1. TiN (Fm-3m), under a constant hydrostatic pressure of 4 GPa, in tension along [111], other stresses relaxed, stress and strain counted from the hydrostatic state: DFT (PBEsol) true stress at 1% tensile strain 4.53 GPa, true stress at 2.5% tensile strain 11.2 GPa, true stress at 5% tensile strain 21.9 GPa, true stress at 7.5% tensile strain 32.3 GPa, true stress at 10% tensile strain 42.3 GPa, true stress at 12.5% tensile strain 51.8 GPa
2. cubic molybdenum (No. 229), uniaxial deformation normal to the (111) planes, Poisson effect suppressed: r2SCAN meta-GGA (remark: past the first instability in r2SCAN) true stress at 33% tensile strain 45.6 GPa, true stress at 36% tensile strain 45.2 GPa, true stress at 39% tensile strain 45.0 GPa, true stress at 42% tensile strain 44.8 GPa, true stress at 45% tensile strain 44.7 GPa, true stress at 48% tensile strain 44.5 GPa
3. cubic tantalum mononitride (No. 225), under uniaxial tension along [111], all other stress components relaxed: r2SCAN meta-GGA (remark: in r2SCAN the structure is unstable, or nearly so, even before it's strained) true stress at 15% tensile strain 19.0 GPa, true stress at 17.5% tensile strain 26.1 GPa, true stress at 20% tensile strain 34.8 GPa, true stress at 22.5% tensile strain 44.1 GPa, true stress at 25% tensile strain 53.5 GPa, true stress at 27.5% tensile strain 62.5 GPa
4. cubic aluminum (No. 225), under uniaxial tension along [221], all other stress components relaxed: RPBE true stress at 1% tensile strain 0.78 GPa, true stress at 2.5% tensile strain 1.85 GPa, true stress at 5% tensile strain 3.38 GPa, true stress at 7.5% tensile strain 4.47 GPa, true stress at 10% tensile strain 5.06 GPa, true stress at 12.5% tensile strain 5.21 GPa
5. Ti (P63/mmc), in tension along [10-10], other stresses relaxed: RPBE (remark: in r2SCAN the structure is unstable, or nearly so, even before it's strained; sensitive to the electronic smearing) true stress at 1% tensile strain 1.18 GPa, true stress at 2.5% tensile strain 2.86 GPa, true stress at 5% tensile strain 5.31 GPa, true stress at 7.5% tensile strain 7.29 GPa, true stress at 10% tensile strain 8.47 GPa, true stress at 12.5% tensile strain 9.31 GPa
6. monoclinic hafnium dioxide (No. 14), baddeleyite lattice, a < b < c, β = 100°, 1D strain perpendicular to the (100) planes, laterally clamped: RPBE true stress at 1.2% tensile strain 4.03 GPa, true stress at 3% tensile strain 9.88 GPa, true stress at 4.5% tensile strain 14.3 GPa, true stress at 6% tensile strain 18.2 GPa, true stress at 7.5% tensile strain 21.0 GPa, true stress at 7.9% tensile strain 21.2 GPa
7. aluminum nitride (No. 186), ordered alloy with Mg substituting for 1 of 8 Al atoms, wurtzite-type, uncharged Al₇MgN₈ cell in space group P3m1, [0001] tensile loading with all other stresses relaxed to zero: r2SCAN meta-GGA true stress at 1% tensile strain 2.72 GPa, true stress at 2.5% tensile strain 7.19 GPa, true stress at 5% tensile strain 15.1 GPa, true stress at 7.5% tensile strain 23.0 GPa, true stress at 10% tensile strain 30.1 GPa, true stress at 12.5% tensile strain 35.8 GPa
8. silicon (No. 227), ordered alloy with Se substituting for 1 of 16 Si atoms, Si₁₅Se (F-43m), uncharged cell, stretched in the [111] direction with all other strains free to relax: RPBE (remark: the structure may change to another form before the highest stress) true stress at 12.8% tensile strain 12.0 GPa, true stress at 13.1% tensile strain 12.2 GPa, true stress at 13.8% tensile strain 12.3 GPa, true stress at 15% tensile strain 12.6 GPa, true stress at 15.9% tensile strain 12.6 GPa, true stress at 17.5% tensile strain 12.5 GPa
9. cubic gallium(III) arsenide (No. 216), [100] tensile test at a constant confining pressure of 4 GPa, other stresses relaxed, stress and strain measured from the hydrostatically compressed state: r2SCAN meta-GGA true stress at 1% tensile strain 0.93 GPa, true stress at 2.5% tensile strain 2.36 GPa, true stress at 5% tensile strain 4.86 GPa, true stress at 7.5% tensile strain 7.49 GPa, true stress at 10% tensile strain 10.1 GPa, true stress at 12.5% tensile strain 12.8 GPa
10. cubic cobalt disilicide (No. 225), fluorite-type structure, in uniaxial strain normal to (110), lateral lattice held: DFT (PBEsol) (remark: past the first instability in r2SCAN) true stress at 15% tensile strain 29.2 GPa, true stress at 18% tensile strain 31.1 GPa, true stress at 21% tensile strain 32.0 GPa, true stress at 24% tensile strain 32.5 GPa, true stress at 27% tensile strain 32.4 GPa, true stress at 30% tensile strain 31.9 GPa
11. GaN (P63mc), wurtzite structure, under a constant hydrostatic pressure of 8 GPa, in tension along [2-1-10], other stresses relaxed, stress and strain counted from the hydrostatic state: RPBE true stress at 1% tensile strain 2.75 GPa, true stress at 2.5% tensile strain 6.67 GPa, true stress at 5% tensile strain 12.7 GPa, true stress at 7.5% tensile strain 18.0 GPa, true stress at 10% tensile strain 22.6 GPa, true stress at 12.5% tensile strain 26.5 GPa
12. hexagonal ruthenium metal (No. 194), uniaxial deformation normal to the (11-20) planes, Poisson effect suppressed: RPBE (remark: past the first instability in r2SCAN) true stress at 12% tensile strain 35.9 GPa, true stress at 15% tensile strain 38.4 GPa, true stress at 18% tensile strain 39.3 GPa, true stress at 21% tensile strain 38.9 GPa, true stress at 24% tensile strain 37.7 GPa
13. rhombohedral LN (No. 161), LiNbO₃ structure, under uniaxial tensile stress along [10-10]: DFT (PBEsol) true stress at 12.5% tensile strain 8.50 GPa
14. Cu (Fm-3m), in uniaxial strain normal to (110), lateral lattice held: RPBE (remark: past the first instability in r2SCAN) true stress at 45% tensile strain 17.1 GPa, true stress at 48% tensile strain 17.1 GPa, true stress at 51% tensile strain 17.0 GPa, true stress at 54% tensile strain 16.9 GPa, true stress at 57% tensile strain 16.8 GPa
15. tetragonal tungsten disilicide (No. 139), C11b, tension ∥ [110], all other σ_ij = 0: r2SCAN meta-GGA true stress at 1% tensile strain 4.66 GPa, true stress at 2.5% tensile strain 11.1 GPa, true stress at 5% tensile strain 20.1 GPa, true stress at 7.5% tensile strain 27.2 GPa, true stress at 10% tensile strain 32.8 GPa
16. cubic tungsten (No. 229), uniaxial deformation normal to the (100) planes, Poisson effect suppressed: RPBE (remark: past the first instability in r2SCAN) true stress at 36% tensile strain 48.1 GPa
17. cubic ruthenium aluminide (No. 221), tensile axis [100], superimposed isotropic tension held at 2 GPa, remaining stresses relaxed, with the hydrostatically expanded crystal as the stress and strain reference: RPBE true stress at 15% tensile strain 20.6 GPa, true stress at 16.2% tensile strain 20.5 GPa, true stress at 17.5% tensile strain 19.5 GPa
18. cubic indium(III) phosphide (No. 216), uniaxial deformation normal to the (110) planes, Poisson effect suppressed: DFT (PBEsol) true stress at 1.2% tensile strain 1.37 GPa, true stress at 3% tensile strain 3.28 GPa, true stress at 6% tensile strain 6.07 GPa, true stress at 9% tensile strain 8.38 GPa, true stress at 12% tensile strain 10.2 GPa, true stress at 15% tensile strain 11.6 GPa
19. cubic tantalum metal (No. 229), under uniaxial tension along [221], all other stress components relaxed: r2SCAN meta-GGA true stress at 15% tensile strain 17.4 GPa, true stress at 17.5% tensile strain 19.9 GPa, true stress at 20% tensile strain 22.1 GPa
20. rhombohedral aluminium oxide (No. 167), corundum-type, [10-10] tensile loading, remaining stresses kept at zero: RPBE true stress at 1% tensile strain 3.54 GPa, true stress at 2.5% tensile strain 8.49 GPa, true stress at 5% tensile strain 15.5 GPa, true stress at 7.5% tensile strain 20.5 GPa, true stress at 8.8% tensile strain 21.9 GPa, true stress at 10% tensile strain 22.4 GPa
21. trigonal silicon dioxide (No. 152), α-quartz type, uniaxial deformation normal to (11-20), no lateral cell relaxation: RPBE true stress at 24% tensile strain 35.9 GPa, true stress at 25.5% tensile strain 36.4 GPa
22. C (Fd-3m), in tension along [100], other stresses relaxed: RPBE true stress at 30% tensile strain 188.9 GPa, true stress at 32.5% tensile strain 192.9 GPa, true stress at 35% tensile strain 195.2 GPa, true stress at 37.5% tensile strain 195.7 GPa, true stress at 40% tensile strain 193.3 GPa, true stress at 42.5% tensile strain 189.6 GPa
23. cubic germanium (No. 227), under uniaxial tension along [211], all other stress components relaxed: DFT (PBEsol) true stress at 15% tensile strain 12.4 GPa, true stress at 17.5% tensile strain 13.0 GPa, true stress at 20% tensile strain 13.2 GPa, true stress at 22.5% tensile strain 13.0 GPa, true stress at 25% tensile strain 12.7 GPa
24. tetragonal iridium dioxide (No. 136), rutile-type structure, in tension along [100], other stresses relaxed: RPBE true stress at 30% tensile strain 41.0 GPa, true stress at 32.5% tensile strain 36.9 GPa
25. cubic ruthenium monosilicide (No. 221), under uniaxial tension along [111], all other stress components relaxed: DFT (PBEsol) (remark: past the first instability in r2SCAN) true stress at 40% tensile strain 21.5 GPa
26. monoclinic gallia (No. 12), isostructural with β-Ga2O3, a > c > b, 104° between a and c, [10-1] tensile strain under uniaxial stress conditions: r2SCAN meta-GGA true stress at 1% tensile strain 2.00 GPa, true stress at 2.5% tensile strain 5.10 GPa, true stress at 5% tensile strain 9.49 GPa, true stress at 7.5% tensile strain 13.4 GPa, true stress at 8.8% tensile strain 14.7 GPa
27. cubic iridium (No. 225), [111] tensile test at a constant confining pressure of 4 GPa, other stresses relaxed, stress and strain measured from the hydrostatically compressed state: RPBE (remark: past the first instability in r2SCAN) true stress at 10% tensile strain 41.3 GPa, true stress at 12.5% tensile strain 45.1 GPa, true stress at 15% tensile strain 46.7 GPa, true stress at 17.5% tensile strain 47.2 GPa, true stress at 20% tensile strain 46.9 GPa, true stress at 22.5% tensile strain 45.5 GPa
28. cubic nickel monoaluminide (No. 221), under uniaxial tension along [100], all other stress components relaxed: RPBE (remark: past the first instability in r2SCAN) true stress at 40% tensile strain 27.5 GPa, true stress at 42.5% tensile strain 29.6 GPa, true stress at 45% tensile strain 31.5 GPa, true stress at 47.5% tensile strain 33.0 GPa, true stress at 50% tensile strain 34.2 GPa, true stress at 52.5% tensile strain 35.1 GPa
29. cubic cadmium telluride (No. 216), under uniaxial tension along [110], all other stress components relaxed: RPBE true stress at 1% tensile strain 0.35 GPa, true stress at 2.5% tensile strain 0.84 GPa, true stress at 5% tensile strain 1.63 GPa, true stress at 7.5% tensile strain 2.30 GPa, true stress at 10% tensile strain 2.89 GPa, true stress at 12.5% tensile strain 3.37 GPa